TlZn3GaO6 (thallium zinc gallium oxide) (space group R3m, no. 160) by r²SCAN -> net moment 0.00 μB per atom
In7Te10 (space group R32) by r²SCAN -> electronic permittivity by r2SCAN 8.42
Ga15MoSe40 (gallium molybdenum selenide) (space group P1, no. 1) by r2SCAN+rVV10 (remark: the magnetic order is undecided) -> net moment 0.02 μB per atom
Hg15Cd16CoO16Se16 (space group P1, no. 1) by r²SCAN -> shear modulus 14 GPa, Young's modulus 40 GPa
BaSrTa2O6 (barium strontium tantalum oxide) (space group Fm-3m, no. 225) by r²SCAN -> shear modulus 96 GPa, Young's modulus 248 GPa
La12BiSb3O28 (space group C2/m, no. 12) by r2SCANh -> calculated band gap with spin-orbit coupling 3.52 eV, density 6.72 g/cm³, energy above competing phases 2 meV/atom
Y15Ag16GaSe32 (space group P1), (1-10) surface by r²SCAN (remark: perhaps lowered by a distortion) -> surface energy 0.52 J/m²
Zn17W18MoN36 (space group P-3m1) by r²SCAN -> net moment 0.04 μB per atom
Ca2CdSe3 (calcium cadmium selenide) (space group C2/c, no. 15) by DD-r2SCANH with spin-orbit coupling -> excess of the least direct gap over the band gap by DD-r2SCANH 0.00 eV
YCo9Si4 (yttrium cobalt silicide) (space group I4/mcm, no. 140) by r²SCAN -> energy of formation -0.40 eV per atom
GaAlP2 (gallium aluminum phosphide) (space group P-4m2, no. 115), (210) surface plane by r²SCAN -> surface energy 1.23 J/m²
orthorhombic lanthanum orthoferrite (space group Pnma, no. 62) by HSE06 -> largest atomic moment 3.97 μB, magnetisation 0.00 T, lead of parallel spins over the best other order -214 meV per magnetic atom [observed: ordered moment 4.6 μB (for Fe), saturation magnetisation 0.008294 T (weak ferromagnetism of canted antiferromagnet)]
ZrFe2Si2 (zirconium iron silicide) (space group I4/mmm, no. 139), (001) surface plane by RPBE (remark: relaxed again to a c axis 11% shorter than its try's) -> adsorption energy of H by RPBE -0.15 eV, adsorption energy of N by RPBE -0.78 eV, adsorption energy of H less that of N by RPBE 0.625 eV
KBa2As5 (potassium barium arsenide) (space group Cmc2_1, no. 36) by r2SCAN+rVV10 -> calculated band gap 0.37 eV
Cu3TaTe2Se2 (space group Cmm2, no. 35) by HSE06 -> calculated least direct gap 2.37 eV, calculated band gap with spin-orbit coupling 1.74 eV
intermetallic Ba3Cd2In3 (space group Cmcm, no. 63) by r2SCAN+rVV10 -> calculated band gap 0.00 eV
intermetallic PrMg4Pd2 (space group P4_2/mnm, no. 136) by r²SCAN -> volume 21.1 Å³ per atom
MgNb4O10 (space group P1), (201) surface by r²SCAN -> surface energy 1.15 J/m²
Sm2Co5Ga2 (space group R-3m) by r²SCAN -> shear modulus 51 GPa, Young's modulus 132 GPa
GdAuTe2 (gadolinium gold telluride) (space group P-42_1m, no. 113) by r2SCAN+rVV10 -> bulk modulus 49 GPa
orthorhombic perovskite SrNbO3(100) slab by r²SCAN -> surface energy 1.44 J/m²
TiNb2O6 (space group P321), neutral O vacancy, O-rich by r²SCAN -> defect formation energy 5.58 eV
Ni2FeSbO6(11-23) slab (space group R3, no. 146) by r2SCAN+U (remark: may be polar) -> surface energy 1.47 J/m²
CaPd4Si2 (calcium palladium silicide) (space group P4_2/mnm, no. 136) by r²SCAN -> volume 16.3 Å³ per atom